DFT results

Q: What does CCSD(T) with measured sublimation enthalpies and rev-vdW-DF2's formation energy of the solid give for the reaction MoO2Cl2(g) + 3 SiH4(g) → MoSi2(s) + SiCl2(g) + 4 H2(g) + 2 H2O(g)?
A: The ΔH(298 K) of reaction is -2.72 eV.

Q: What does CCSD(T) with measured sublimation enthalpies give for the reaction of MoBr4(g) with 4/3 (CH3)2NNH2(g) to form Mo(s), 4/3 CH3NCH2(g), 2/3 N2(g) and 4 HBr(g)?
A: The ΔH(298 K) of reaction is -0.19 eV.

Q: What does CCSD(T) with measured sublimation enthalpies give for the reaction Ir(C2H4)2(acac)(g) + AlH3(N(CH3)3)(g) → Ir(s) + AlH2(acac)(g) + N(CH3)3(g) + 2 C2H4(g) + 1/2 H2(g) (acac: acetylacetonate)?
A: The ΔH(298 K) of reaction is -1.40 eV.

Q: What does ωB97M(2) with measured sublimation enthalpies give for the reaction Ru(PF3)5(g) + 15 chd(g) → Ru(s) + 15 C6H6(g) + 5 PH3(g) + 15 HF(g) (chd: 1,3-cyclohexadiene) (remark: the same calculation in ωB97M-V missed its lab check)?
A: The ΔH(298 K) of reaction is 6.11 eV.